According to HISS, oxygen vacancy in amorphous InGaZnO4 (cooling rate 270 K/ps) (number of atoms: 168, sample index: 1) (remark: a learned potential made the glass; not checked against measurements; corrected for the glass's own relaxation) has a long-range migration barrier from the lowest-energy site, charge state +2 of 1.76 eV.